Computed values

[ωB97M-V//r²SCAN+rVV10] otherwise clean AlN(10-10), reaction GeH4(g) + NH2* → NH(GeH3)* + H2(g) (exchange with a surface group; the molecule's Ge atom gives one of its own H atoms to the leaving group, and takes the surface's) at a surface Al atom, a neighbouring N bears H, 1.23 nm² cell (remark: not checked against measurements; the reference surface relaxed to a lower form; the surface rearranged as it relaxed): reactant adsorption energy (negative if bound) = -0.56 eV, energy of reaction between isolated reactants and isolated products = 0.27 eV, energy of the adsorbed products relative to the separated reactants, before desorption = -0.03 eV, desorption energy of the gaseous product = 0.29 eV
[rev-vdW-DF2] single O-for-Zr substitution 4.6 Å under the terminating Si plane of ZrSi2(021), b > a > c, O off-site after relaxation: d_min(O–Zr) = 2.36 angstrom
[ωB97X-D3(BJ)] the gas-phase insertion ScCp2Cl + SiF2 → Sc(SiClF2)Cp2 (remark: the bond is only partly broken in the product): Sc Hirshfeld charge (product) = 0.31 e, Si Hirshfeld charge (product) = 0.29 e
[binary-encounter-Bethe (BEB) theory on G0W0 levels//ωB97X-D3(BJ)] gaseous Ru(CO)4(PF3), name: tetracarbonyl(trifluorophosphine)ruthenium (remark: not checked against measurements): total EI cross section (70 eV) = 22.3 Å², total EI cross section (100 eV) = 23.0 Å², total EI cross section (200 eV) = 19.9 Å², total EI cross section (500 eV) = 12.6 Å², total EI cross section (1000 eV) = 7.86 Å²
[r²SCAN+rVV10 with HSE06 band edges] Ge4Se3S (P-1), interstitial Si atom (Si_i), ordered alloy, elemental reference states for all atomic chemical potentials (remark: a lower state may be missing; not checked against measurements): formation energy ΔE_f with the Fermi level at the center of the bandgap = 1.86 eV, most stable charge state with the Fermi level at midgap = -2 e
[rev-vdW-DF2] the reaction Ni(CH3N(CH3)CH2C(CH3)O)(dmap)* → Ni(dmap)* + CH3N(CH3)CH2C(CH3)O* on Ni/Si-terminated NiSi(010) (axes b < a < c), dmap: 1-dimethylamino-2-propoxide (remark: this method missed its lab check; the saddle has no imaginary mode on a rigid slab; the surface itself rearranges; an earlier saddle may be higher): activation energy (E_a) relative to the adsorbed reactant state = 0.38 eV
[r²SCAN] monoclinic Hf0.5Zr0.5O2, space group P21/c, with Sr on 6.25% and Nb on 12.5% of cation sites, zero pressure, one Hf13Zr13Nb4Sr2O64 SQS (remark: not checked against measurements): smallest of the three pseudocubic lattice parameters = 5.152 angstrom, intermediate edge length of the pseudocubic cell = 5.220 angstrom, max(a_pc, b_pc, c_pc) = 5.316 angstrom
[PBEsol] β-Si3N4(0001) with 6.0 NH2 and 6.0 NH per nm², band of the twist of NH2 bonded to Hf and Si (mixed with the wag of NH2 bonded to Hf and Si; the higher in wavenumber of 2 such; one mode per cell) at the reacting site before the step N-HfCl(NH2)2* + NH3 → N-Hf(NH2)3* + HCl (earlier: HfCl4 binds at N-H and loses Cl as HCl, then NH3 replaces the grafted group's Cl with NH2, releasing HCl (twice)), 1.5 nm² cell (remark: not checked against measurements): infrared intensity per cell for polarization perpendicular to the surface = 15 km/mol
[HSE06] zinc-blende SiGe (F-43m), Tc substituting for Si (TcSi), atomically ordered alloy, global-minimum geometry for each charge state q (remark: not checked against measurements): lowest eigenvalue of the elastic dipole tensor in charge state 0 (positive for lattice expansion) = 1.0 eV, middle principal value of the elastic dipole tensor P_ij at q = 0 (positive = expands the crystal) = 1.0 eV, P_1 in the 0 charge state (elastic dipole principal values ordered P_1 ≥ P_2 ≥ P_3, positive for dilatation of the crystal) = 2.1 eV
[binary-encounter-Bethe (BEB) theory on G0W0 levels//ωB97X-D3(BJ)] gaseous NiOF, name: fluorooxonickel (remark: not checked against measurements): total EI cross section (200 eV) = 5.79 Å², total EI cross section (500 eV) = 4.05 Å², total EI cross section (1000 eV) = 2.66 Å²
[HSE06] an O vacancy near the interface of amorphous La2O3 on amorphous SiO2, 0.5 Å into the amorphous La2O3 from interface 1, at a site bonded to 2 La + 1 Si (remark: one site in one model; a nearby site is lower; a lower state of another sort isn't counted; not converged with the cell's size; a lower structure may be missing; this method missed its lab check): (+2/+1) charge transition level above the VBM of amorphous La2O3 = 1.19 eV, trap depth below the conduction band of amorphous La2O3, +2/+1 transition = 3.53 eV, (+2/+1) charge transition level above the VBM of amorphous SiO2 = 3.25 eV, trap depth below the conduction band of amorphous SiO2, +2/+1 transition = 4.22 eV
[r²SCAN] an As vacancy near the interface of Al2O3 on As-terminated In0.5Ga0.5As(001), 6.8 Å into the In0.5Ga0.5As from interface 1, the upper As-terminated (001) face of In0.5Ga0.5As against Al2O3, at a site bonded to 2 Ga + 2 In (remark: one site in one model; one charge is only metastable; the defect moves or rebonds away from this site; not converged with the cell's size; the same calculation in HSE06 missed its lab check): defect transition level (-1/-3) above E_V of In0.5Ga0.5As = 0.65 eV
[RPBE] Ge (germanium) (Fd-3m), ordered substitutional alloy with Ti occupying 1/16 of the Ge sites, cell formula Ge15Ti, SG F-43m, charge 0, shear plane (111), shear direction [11-2], other σ_ij = 0: true shear stress at a shear strain of 1.4% = 0.37 GPa, true shear stress at a shear strain of 3.5% = 0.92 GPa, true shear stress at a shear strain of 7% = 1.78 GPa, true shear stress at a shear strain of 10.5% = 2.53 GPa, true shear stress at a shear strain of 14% = 3.12 GPa, true shear stress at a shear strain of 17.5% = 3.53 GPa
[rev-vdW-DF2] H(ads) on Rh(211) precovered with acac (C5H7O2) at 2.2 ligands/nm², 1.78 nm² cell, acac: acetylacetonate (remark: this method missed its lab check on clean surfaces): reaction energy of formation from gaseous H2 = -0.43 eV
[ωB97M-V/C-PCM//B3LYP-D4] aqueous cleavage of the B-O bond of B(OH)F-OSi(OH)3 (a cluster model of borosilicate glass) by HF with HCl, with 3 extra water molecules treated explicitly, 1 mol L⁻¹ preassembled etchant, via an associative pathway (remark: this method missed its lab check; the change with temperature is unreliable; rough, as its top isn't a saddle): common logarithm of the transition-state theory (TST) rate per bond per second with 1 molar pre-associated etchant at 80 °C = 6.6
[LAK on r²SCAN geometries] a-InGaZnO (In:Ga:Zn = 2:3:1), O atom (bonded to 3 Ga; 3.62 Å from the defect) at interstitial H (charge -1; as H on metal; nearest metals In at 1.9 Å, In at 2.0 Å, Ga at 3.0 Å, Ga at 3.2 Å and In at 3.4 Å) (remark: such values missed their lab check; a learned potential made the glass; the structure isn't a minimum in HSE06; usually not the lowest form at this charge): electric quadrupole coupling constant C_Q of the O-17 nucleus = 5.48 MHz